DFT results

Calculations on O at the Σ7 (321)[-111] symmetric tilt grain boundary in fcc Ir (one solute atom per 0.83 nm²) with r2SCAN (remark: not checked against measurements) yield a free surface segregation energy E_seg (bulk Ir substitutional reference, most stable site on either fracture surface, exothermic negative) of -4.38 eV.
Calculations on P at the Ir(111)/TiN(111) coincidence interface with N-terminated TiN (one solute per 1.02 nm² of interface, lattice-matched at 16:13 surface cells with a 13.9° twist, mismatch strain of 0.8% and 0.8% taken up by TiN) with r2SCAN (remark: not checked against measurements; an idealized interface, with no sites tried inside the TiN) yield a free-surface segregation energy of a solute from a substitutional site in bulk Ir to the Ir fracture surface (negative if bound) of -2.97 eV.
With r2SCAN, we obtain for Ti segregant at the O-terminated Ir(111)/SiO2(0001) coincidence interface (SiO2 as α-quartz) (one solute per 0.83 nm² of interface, lattice-matched at 13:4 surface cells with a 13.9° twist, mismatch strain of -0.4% and -0.4% taken up by SiO2) (remark: not checked against measurements; an idealized interface, with no sites tried inside the SiO2; the partner has distorted; the fracture surfaces are metastable; the bare oxygen-rich face may have a lower form) a free-surface segregation energy of a solute from a substitutional site in bulk Ir to the Ir fracture surface (negative if bound) of -0.60 eV.